First-principles data

Crystal & Case & Functional & Remark & Result \\
\hline
clean (0001) facet of Ru & reaction MoCl5 → MoCl4* + Cl* at a full inhibitor layer of bis(dimethylamino)dimethylsilane (bound by SiMe2(NMe2)2 → SiC6H17N2* + ½ H2; 1.9 per nm²), 1.57 nm² supercell & r2SCAN+rVV10 & not checked against measurements; the inhibitors move aside, over an unknown barrier & reaction energy before product desorption, relative to the separated reactants -4.76 eV \\
amorphous Si3N4 with surface densities of 4.3 NH2 and 4.3 NH per nm² & reaction N-H* + Ru(tmm)(CO)3 → N-Ru(CO)3(tmm·H)* (Ru(tmm)(CO)3 = tricarbonyl(trimethylenemethane)ruthenium) at a full inhibitor layer of 2,2,6,6-tetramethyl-3,5-heptanedione (enol) (bound by Hthd + NH2* → C11H19O2* + NH3; 1.7 per nm²), less one molecule per cell,, 1.16 nm² supercell & HSE06-D3(BJ)//r2SCAN+rVV10 & not checked against measurements; its edge-sharing tetrahedra may be unusually reactive; one patch of a glass that a learned potential made; the reference layer relaxed to a lower form; the slab has a lower form & reaction energy before product desorption, relative to the separated reactants -0.15 eV \\
the reaction CCHCHCHCC* → CCHCHCHC* + C* on Ir(211) & - & rev-vdW-DF2 & not checked against measurements & reaction energy with each species adsorbed separately -0.17 eV \\
clean (110) facet of W & reaction MoOF4 → MoF4* + O* at a full inhibitor layer of bis(dimethylamino)dimethylsilane (bound by SiMe2(NMe2)2 → SiC4H12N* + C2H6N*; 1.3 per nm²), 1.48 nm² supercell & r2SCAN+rVV10 & not checked against measurements & reaction energy before product desorption, relative to the separated reactants -3.37 eV \\
adsorbate-free Si(100)-p(2×2), buckled dimers & etch step (*Si)2(*SiBr)SiBr → (*Si)2SiBr2 + *Si (Br moving from its neighbour; once the site has reacted with 1 Br2), 1.18 nm² surface cell & r2SCAN+rVV10 & not checked against measurements; other bonds change too; the product isn't quite the equation's & reaction energy 0.39 eV \\
dissociation of adsorbed CH2NH into CHNH* and H* on Si-terminated Mo5Si3(110) & - & r2SCAN+rVV10//rev-vdW-DF2 & not checked against measurements & reaction energy with each species adsorbed separately 0.20 eV \\
dissociation step *CH2CC → *CH2C + *C on the Al-terminated (110) facet of Al3Ti & - & RPBE//rev-vdW-DF2 & not checked against measurements & reaction energy with each species adsorbed separately 0.66 eV \\
the reaction RhH(PF3)* → Rh(PF3)* + H* on Rh(111) & - & RPBE//rev-vdW-DF2 & this method puts whole depositions too far uphill; a ligand is bound by another atom than usual & reaction energy with each species adsorbed separately -0.04 eV \\
clean (111) facet of Cu & reaction HfCp(NMe2)3 → C11H22HfN3* + H* (by C-H scission; HfCp(NMe2)3 = (cyclopentadienyl)tris(dimethylamido)hafnium) at a full inhibitor layer of ethanol (bound by EtOH → C2H5O* + ½ H2; 4.7 per nm²), 1.48 nm² supercell & optB88-vdW//r2SCAN+rVV10 & not checked against measurements; a product has no bond to the surface, and might desorb; the inhibitors move aside, over an unknown barrier & reaction energy before product desorption, relative to the separated reactants 0.42 eV \\
W(CH3)2(ads) → W(CH3)(ads) + CH3(ads) on Si-terminated t-WSi2(112) & - & RPBE//rev-vdW-DF2 & this method puts whole depositions too far uphill & reaction energy with each species adsorbed separately -0.84 eV \\
the reaction BH2OH* → BH2* + OH* on Mo(110) & - & optB88-vdW//rev-vdW-DF2 & not checked against measurements & reaction energy with each species adsorbed separately -0.27 eV \\
bare TiSi2(001) in the C54 phase & reaction [CH3O]* + Hf(NMe2)4 → NMe2* + [CH3O]Hf(NMe2)3 (Hf(NMe2)4 = tetrakis(dimethylamido)hafnium) at a full inhibitor layer of trimethoxy(propyl)silane (bound by Si(nPr)(OMe)3 → SiC5H13O2* + CH3O*; 1.3 per nm²), 1.57 nm² supercell & r2SCAN+rVV10 & not checked against measurements; the separated products may be too high; the slab has a lower form & reaction energy to the fully separated products, referenced to the separated reactants 0.35 eV \\
amorphous SiO2 with 4.1 F per nm² & reaction MoCl5 → MoCl4* + Cl*, 1.45 nm² cell & optB88-vdW//r2SCAN+rVV10 & not checked against measurements; one patch of a glass that a learned potential made; the slab has a lower form & reaction energy before product desorption, relative to the separated reactants -1.04 eV \\
a-TiO2 (4.1 OH/nm²) & reaction O-H* + HfCl4 → O-HfCl3* + HCl at a full inhibitor layer of ethanol (bound by EtOH + OH* → C2H5O* + H2O; 4.1 per nm²), less one molecule per cell,, 1.46 nm² supercell & r2SCAN+rVV10 & not checked against measurements; one patch of a glass that a learned potential made & reaction energy to the fully separated products, referenced to the separated reactants -0.58 eV \\
SiN* + * → N* + Si* on Al/Rh-terminated RhAl(110), with * a surface site & - & r2SCAN+rVV10//rev-vdW-DF2 & not checked against measurements & reaction energy with each species adsorbed separately 0.45 eV \\
CH3OH(ads) → CH2OH(ads) + H(ads) on the Pt(111) surface & - & rev-vdW-DF2 & not checked against measurements & reaction energy with each species adsorbed separately -0.27 eV \\
dissociation of adsorbed SiH2 into adsorbed SiH and H on the Co/Si-terminated CoSi(100) surface & - & r2SCAN+rVV10//rev-vdW-DF2 & not checked against measurements; the slab's lower magnetic state isn't used & reaction energy with each species adsorbed separately 0.40 eV \\
fragmentation of surface-bound CHCHCHCCH into surface-bound CHCHCCH and CH on the silicon-terminated (10-11) face of MoSi2 in its hexagonal form & - & RPBE//rev-vdW-DF2 & not checked against measurements & reaction energy with each species adsorbed separately -0.21 eV \\
Mo native oxide, modeled as a-MoO3 with 4.1 OH/nm² & reaction O-H* + MoOCl4 → O-MoCl4(OH)*, 1.46 nm² supercell & optB88-vdW//r2SCAN+rVV10 & not checked against measurements; one patch of a glass that a learned potential made & reaction energy before product desorption, relative to the separated reactants -0.16 eV \\
the reaction Ru(C2H5)F4* + H* → RuF4* + C2H6* on Al-terminated RuAl(100) & - & RPBE//rev-vdW-DF2 & this method puts whole depositions too far uphill & reaction energy with each species adsorbed separately -0.38 eV \\
scission of surface-bound Ni(CH2CHCH2)2 into surface-bound Ni(CH2CHCH2) and CH2CHCH2 on the Ni/Si termination of NiSi(111) & - & RPBE//rev-vdW-DF2 & this method puts whole depositions too far uphill & reaction energy with each species adsorbed separately -1.55 eV \\
carbon-depositing step COH* → OH* + C* on the (111) face of nickel & - & optB88-vdW//rev-vdW-DF2 & not checked against measurements & reaction energy with each species adsorbed separately 0.36 eV \\
CO_ad → Cad + O_ad on N/Ti-terminated TiN(100) & - & RPBE//rev-vdW-DF2 & not checked against measurements & reaction energy with each species adsorbed separately 0.78 eV \\
hydroxylated m-ZrO2(-111) with 4.5 bridging OH/nm² & reaction Mo(NMe2)4 → Mo(NMe2)3* + NMe2* (with further changes of bonds; Mo(NMe2)4 = tetrakis(dimethylamido)molybdenum), 1.33 nm² supercell & optB88-vdW//r2SCAN+rVV10 & not checked against measurements; other bonds change too & reaction energy before product desorption, relative to the separated reactants -3.13 eV \\
a-HfO2 (6.7 OH/nm²) & reaction O-H* + HfCp2Cl2 → O-Hf(C5H5)2Cl* + HCl (HfCp2Cl2 = dichlorobis(cyclopentadienyl)hafnium) at a full inhibitor layer of butanethiol (bound by BuSH + OH* → C4H9S* + H2O; 3.3 per nm²), 1.19 nm² supercell & rev-vdW-DF2//r2SCAN+rVV10 & not checked against measurements; a surface atom is drawn up, over an unknown barrier; one patch of a glass that a learned potential made & reaction energy to the fully separated products, referenced to the separated reactants 1.26 eV \\
otherwise clean silicon (001)-(2×1) surface whose top atomic layer is germanium & reaction PH* → P* + H* (decomposition of an adsorbed fragment; the group's H moves to a surface Ge atom that is two bonds from its site) bridging the two atoms of one dimer (Ge and Ge), 2.36 nm² surface cell & HSE06-D3(BJ)//r2SCAN+rVV10 & not checked against measurements & reaction energy ΔE 0.46 eV \\
*Mo(NH3)Cl2 → *Mo(HCl)(NH2)Cl on β-Mo2N(001) (Mo/N termination) & - & RPBE//rev-vdW-DF2 & this method puts whole depositions too far uphill & reaction energy with each species adsorbed separately 1.35 eV \\